DFT results

## LiBTe2 in I-42d
r2SCAN+rVV10 results
volume: 23.2 Å³/atom

## tungstia in #12
r2SCAN+U results
formation energy: -2.17 eV/atom
measured: WO3 (monoclinic, P21/c): formation enthalpy -842.7 kJ/mol (298 K)

## aluminium monosulfide in #164
r2SCAN+rVV10 results
volume: 21.9 Å³/atom

## LiCa₂BC₂ in #127
DFT (r2SCAN) results
density: 2.18 g/cm³
cohesive energy: 4.60 eV/atom
states at Fermi level: 0.31 per eV per atom

## Rb₄Hg₃Sn₃F₁₈ in #12
hybrid DFT (HSE06) results
theoretical band gap: 3.33 eV

## NbHS₂ in #194
DFT (r2SCAN) results
volume: 16.1 Å³/atom

## AuInO₂ in #194
DFT (r2SCAN) results
volume: 14.8 Å³/atom

## KBaSCl in #160
vdW-DF-cx results
volume: 32.4 Å³/atom